Simulation summary

Within PBE0-D3(BJ)//ωB97X-D3(BJ), the gas-phase dissociative electron attachment e⁻ + AlMe2(NCO) → AlMe2 + NCO⁻ (remark: not checked against measurements) is found to have a thermodynamic energy threshold E_thr at 0 K of 1.91 eV.
the gas-phase dissociative ionization e⁻ + Hf(OMe)4(OH2) → Hf(OMe)3(OH2) + OCH3⁺ (rearranged) + 2 e⁻ was studied in ωB97M-V//ωB97X-D3(BJ) (remark: not checked against measurements), where its thermodynamic energy threshold E_thr at 0 K equals 12.32 eV.
the electron-induced loss of a singly charged bromine cation from gas-phase SiClBr2 leaving neutral SiClBr and 2 free electrons was studied in ωB97M-V//ωB97X-D3(BJ) (remark: not checked against measurements), where its thermodynamic energy threshold E_thr at 0 K equals 13.68 eV.
neutral loss of NH3 on electron ionization of gaseous Mo(CO)(NH3) (products: Mo(CO)⁺ + NH3 + 2 e⁻) was studied in ωB97M-V//ωB97X-D3(BJ) (remark: not checked against measurements), where its thermodynamic energy threshold E_thr at 0 K equals 7.24 eV.
Within B2GP-PLYP-D3(BJ)//ωB97X-D3(BJ), the gas-phase ion-pair formation e⁻ + SiMe2(nPr) → SiMe(nPr)⁺ + CH3⁻ + e⁻ (remark: not checked against measurements) is found to have a thermodynamic energy threshold E_thr at 0 K of 10.11 eV.
the gas-phase dissociative electron attachment e⁻ + tBu-dad → (CH3)3CNCHCHN + tBu⁻ (parent molecule: 1,4-di-tert-butyl-1,4-diazabutadiene) was studied in B2GP-PLYP-D3(BJ)//ωB97X-D3(BJ) (remark: not checked against measurements), where its thermodynamic energy threshold E_thr at 0 K equals 3.33 eV.
Within CCSD(T)//ωB97X-D3(BJ), dissociative electron ionisation of isolated Ni(PH3) (products: Ni⁺, PH3, 2 e⁻) (remark: not checked against measurements; a large triples correction) is found to have a thermodynamic energy threshold E_thr at 0 K of 8.90 eV.
Within CCSD(T)//ωB97X-D3(BJ), the reaction CBr2I(g) + e⁻ → CBrI⁺(g) + Br⁻(g) + e⁻ (remark: not checked against measurements) is found to have a thermodynamic energy threshold E_thr at 0 K of 7.51 eV.